Computed values

crystal & space group & system & functional & remark & result \\
\hline
CuFeSb & - & (100) film, t ≈ 8 Å, outermost Cu atoms replaced with Au & DFT-PBEsol & - & mean nearest-neighbor separation 2.551 Å; distance between the outermost atomic planes 6.587 Å; substituent–host NN distance in the slab 2.698 Å \\
Ti$_3$Nb$_3$Ge$_2$Si & P31m & neutral Ti monovacancy (V$_{Ti}$), 27-atom supercell & DFT-r2SCAN & - & average nearest-neighbor outward relaxation at the defect site -0.065 Å; maximum host-atom displacement Δr$_{max}$ 0.424 Å \\
TiTa$_2$NbC$_4$(100) surface & I-4m2 & d$_{slab}$ = 8.8 Å & HSE12s & - & computed band gap 0.00 eV \\
InGa$_5$AlSb$_7$ & Cm & - & DFT-HSE06 & - & computed largest eigenvalue gap in the neighborhood of the Fermi level 0.656 eV; computed ε(lowest unoccupied) − ε(highest occupied) 0.656 eV \\
pyrite-type platinum dinitride & - & W substituting for Pt (W$_{Pt}$), 1/8 substitution & r2SCAN-L & - & substitution energy E$_{sub}$ 0.76 eV \\
Fe$_2$CoNi$_2$(0001) surface & R-3m & d$_{slab}$ = 10.1 Å & LDA (VWN) & - & magnetization M 1.58 μB per atom \\
Zr$_3$Ir$_2$PdAl$_3$ & P-62m & - & optB88-vdW & - & computed band gap 0.00 eV \\
InGaZnO4 & R3m & Rh substituting for Ga, 1 in 4 & DFT-r2SCAN & - & M$_{tot}$ per cell 2 μ_B; max. atomic spin moment m$_s$ 1.261 μ_B \\
Sr$_2$ZnNSb & P2$_1$/m & neutral Sb monovacancy (V$_{Sb}$), 30-atom cell, chemical potentials of the pure elements & MACE-MPA-0 (machine-learned potential) & - & defect formation enthalpy ΔH$_f$ 2.60 eV \\
Ru3Co & P63/mmc & (10-10) surface, 9.1 Å film & PBEsol+SOC & - & WF 4.97 eV \\
Zr4AsN2S & P-6m2 & - & PET-OMat-S (machine-learned potential) & - & lowest Γ-point phonon frequency excluding acoustic modes (imaginary reported as negative) 100.6 1/cm \\
MgY2S3 & I4/mmm & (110) surface, 10.7 Å film & HSE03 & - & WF 2.27 eV \\
Sc$_5$Ni$_2$Sn & Fmmm & neutral Sc monovacancy (V$_{Sc}$) (3-fold site), 32-atom supercell & DFT-PBEsol & - & average DOS within approximately ±0.4 eV of the Fermi level 1.084 states/eV per atom \\
TaNbC2 & R-3m & neutral Ta-on-Nb antisite, 32-atom cell, from the pure elements & LAK & doubtful: it includes the strain energy of another functional's geometry & defect formation enthalpy ΔH$_f$ -0.09 eV \\
SnBiSe & P3m1 & neutral B interstitial, 24-atom cell, from the pure elements & DFT (LDA) & - & defect formation enthalpy ΔH$_f$ 2.66 eV \\
CsLiTlBi & R3m & - & DFT-PBEsol & - & computed direct gap E$_g$,dir 0.866 eV \\
U$_2$SO$_3$Cl$_4$ & R3m & - & HSE06+D3(BJ) & - & compression modulus 27 GPa \\
AlGeO$_3$ & P-31m & - & r2SCAN+D3(BJ)-ATM & - & computed band gap 4.18 eV \\
VSbRh$_6$ & P4/mmm & - & PBEsol+DMFT & - & largest persistent d-electron local moment in the paramagnet 0.153 μ_B; maximum equal-time d-shell moment 1.843 μ_B; m*/m$_{band}$ 1.177 \\
InAl3P3As & Amm2 & - & DSH+SOC & - & computed largest eigenvalue gap in the neighborhood of the Fermi level 1.691 eV; computed ε(lowest unoccupied) − ε(highest occupied) 1.691 eV \\
Pd$_3$Cu$_3$In$_2$ & Pmmm & Ag substituting for Pd (Ag$_{Pd}$) (site 2 of 3), 1/12 substitution & DFT-r2SCAN & - & a-axis lattice constant 3.983 Å; unit-cell parameter b 3.963 Å; lattice constant c 7.619 Å; average nearest-neighbor distance at the 12-coordinate dopant site 2.797 Å; volumetric strain based on volume per atom 0.734 % \\
Ba5B4O10F2 & C2/c & Si substituting for B (site 2 of 2), 1 in 8 & v2-sregTM & - & computed ε(lowest unoccupied) − ε(highest occupied) 1.494 eV \\
Sr$_2$Pt$_2$Sn & C2/c & - & DFT-r2SCAN & - & computed band gap 0.00 eV \\
Pt$_2$AgS$_3$ & P-3m1 & - & DFT-HSE06 & - & effective mass of electrons 0.24 m0 \\